Simulation summary

HfZrO4 (Pmmn) | rev-vdW-DF2 | calculated E_gap 4.20 eV
ScInNP (P3m1), under biaxial strain of +0.75% in the (0001) plane | PET-OMAD-S (machine-learned potential) | average volume per atom 19.3 A^3/atom
hafnium trisulfide (P2₁/m), under biaxial strain of +3% in the (001) plane | LDA (VWN) | calculated E_gap 1.02 eV [experiment: unstrained HfS3 (ZrSe3 type, P21/m): optical gap = 1.95 eV (diffuse reflectance spectroscopy)]
SnSi₂O₆ (C2), at the lattice parameters of Si₂GeO₆ | r2SCAN | ⟨dNN⟩ 1.649 angstrom | mean Sn-site bond distance (CN = 4) 1.928 angstrom
ordered In₀.₅Ga₀.₅P₀.₅As₀.₅ (Cm) | r2SCAN | E_f -0.42 eV/atom
K₆Si₂O₇ (P2₁/c) | LDA | effective mass of electrons 0.47 m_e
silver tantalate (R3̄c), ε_[0001] = -0.75%, uniaxial | HSE06 | calculated E_gap 3.20 eV
Cu₃Ni (R3̄m) | PBEsol | average volume per atom 11.0 A^3/atom